DFT (r2SCAN) gives CoOsO4 in Cmmm an energy of formation of -1.2 eV/atom.

HSEsol gives AgLiTe in #129 an energy of formation of -0.7 eV/atom.